Simulation summary

| Formula | System | Theory | Remark | In 3d core-level shift (CLS) from the mean In binding energy in the pristine film [eV] |
|---|---|---|---|---|
| amorphous InGaZnO₄ cooled from the melt at 270 K/ps | In atom (with a share of the trapped electrons; neighbours O at 2.13, 2.21, 2.25, 2.55 and 2.56 Å; nearest metal Ga at 2.62 Å; 2.05 Å from the defect) at an O vacancy holding one H (charge -1; as H on metal; the missing O was bonded to 1 In, 1 Ga and 2 Zn; nearest metals Zn at 1.8 Å, In at 2.0 Å, Ga at 2.2 Å, Zn at 2.3 Å and In at 3.4 Å) | r2SCAN ΔSCF | not checked against measurements; a learned potential made the glass; it may ionize in a larger cell; metals trap two of the electrons, and in HSE06 such forms are almost never as stable as charge +1; includes a lasting rearrangement of the glass; without the cell's charged background, about 0.2 eV higher per unit of positive charge | -0.59 |